First-principles data

optB88-vdW//r2SCAN+rVV10 gives the reaction O-H* + Mo(NtBu)2(NMe2)2 → O-Mo(NtBu)2(NMe2)* + HNMe2 (Mo(NtBu)2(NMe2)2 = bis(tert-butylimido)bis(dimethylamido)molybdenum) at a full inhibitor layer of butylphosphonic acid (bound by BuPO3H2 + OH* → PC4H10O3* + H2O; 3.4 per nm²) on amorphous SiO2 with 4.1 OH/nm² (supercell area of 1.45 nm²) (remark: not checked against measurements; from a constrained structure, not a true saddle; one patch of a glass that a learned potential made; the slab has a lower form) an E_TS relative to the separated reactants of 3.66 eV and a reaction barrier from the adsorbed state of 5.01 eV.